Computed values

Q: What does r2SCAN+rVV10 give for the reaction C2H5* → H* + C2H4(g) (β-hydride elimination; the group's β H atom goes to a surface Sb atom that is three or more bonds from its site) at two bonded surface atoms (In-C2H5 and bare Sb) on otherwise clean (110)-oriented InSb surface (1.80 nm² surface cell) (remark: not checked against measurements; the initial surface has a lower form)?
A: The E_rxn to fully separated products is 1.59 eV, the reaction energy including product desorption, at the best site found is 1.26 eV and the reaction energy to the adsorbed products, before desorption is 1.38 eV.

Task: estimate the G0W0@ωB97X-D3(BJ)//ωB97X-D3(BJ) result for gaseous Ru(acac)2(CO)2 (name: bis(acetylacetonato)dicarbonylruthenium) (remark: not checked against measurements).
Answer: IE of occupied level 7, numbered from the top with degenerate levels merged 10.9 eV, IE of occupied level 8, numbered from the top with degenerate levels merged 11.1 eV, IE of occupied level 9, numbered from the top with degenerate levels merged 12.2 eV, IE of occupied level 10, numbered from the top with degenerate levels merged 12.6 eV, IE of occupied level 11, numbered from the top with degenerate levels merged 12.6 eV and IE of occupied level 12, numbered from the top with degenerate levels merged 13.1 eV

Task: estimate the DFT-r2SCAN result for an In atom (bonded to 6 O at 2.07 to 2.33 Å) in amorphous indium-zinc oxide (2:1 In:Zn) (pristine, quenched model 6) (remark: such values missed their lab check, which had only other elements; a learned potential made the glass).
Answer: nuclear quadrupole interaction constant C_Q(¹¹⁵In) 172 MHz and electric-field-gradient (EFG) asymmetry η 0.69

Q: What does RPBE//rev-vdW-DF2 give for the reaction Al(Me-amd)(C₂H₅)₂* → Al(C₂H₅)₂* + Me-amd* on Al-terminated NiAl(100) (Me-amd: N,N'-dimethylacetamidinate)?
A: The transition-state energy relative to the gas-phase reactant is -0.40 eV.